Calculated properties

compound  symmetry  case  method  filled surface states above valence top [eV]  tensile surface stress averaged over directions [N/m]
BaSnS$_{3}$  Pnma  (1 1 2) surface, top layer 2 S, then 2 S and Sn  r2SCAN+rVV10  0.25  0.3